[LDA] tetragonal intermetallic TiPd2 (I4/mmm, No. 139), -3% uniaxial strain along [100]: density of states N(E) averaged over approximately E_F ± 0.2 eV = 0.611 states/eV per atom, average Fermi velocity = 3.520 10⁵ m/s
[MS0] rhombohedral scandium rhodium hydride ScRhH6 (R-3m, No. 166): volume = 7.3 Å3/atom
[HSE06+D3] triclinic C6H6AlIO2 (P-1, No. 2): volume = 12.4 Å3/atom
[PBEsol] hexagonal palladium silicide Pd2Si (P63/mmc, No. 194): formation energy from the elements = -0.57 eV atom⁻¹ [experiment: Pd2Si (P-62m): formation enthalpy = -240.2 kJ/mol]
[PBEsol] Cu2GaAlO4 (P-3m1): unit-cell parameter a = 2.912 angstrom, c lattice constant = 11.37 angstrom, volumetric mass density = 5.726 g/cm³, nearest-neighbor distance averaged over all atoms = 1.875 angstrom
[r2SCAN] Ag3CuBr8 (R-3m), at 4 GPa: density of states N(E) averaged over approximately E_F ± 0.4 eV = 0.756 states/eV per atom
[PBEsol] Sr2MnO3 (C2/c), +1% biaxial strain in the (001) plane (remark: not the ground state): electron band mass = 0.84 m_0
[PBEsol] monoclinic rubidium sodium zinc oxide RbNaZnO2 (C2/c, No. 15): formation energy from the elements = -1.39 eV atom⁻¹
[r2SCAN] orthorhombic Al2ZnIr2MnZr2 (Fmm2, No. 42): density of states N(E) averaged over approximately E_F ± 0.4 eV = 0.399 states/eV per atom
[PBEsol] Y2Ni3MnGe4 (P-4m2), -2.4% biaxial strain in the (001) plane: density of states N(E) averaged over approximately E_F ± 0.2 eV = 0.571 states/eV per atom, highest spin magnetic moment among all atomic sites = 2.214 Bohr magnetons, avg. in-plane stress (+ = tension) = -3.369 GPa
[r2SCAN] monoclinic intermetallic Fe2Pt2Ni5 (C2/m, No. 12): calculated VBM–CBM gap = 0.00 eV
[vdW-DF-cx] tetragonal iron indium silicide Fe2InSi (P4/mmm, No. 123), spins alternating (110) planes: net magnetization = 0.00 Bohr magnetons per atom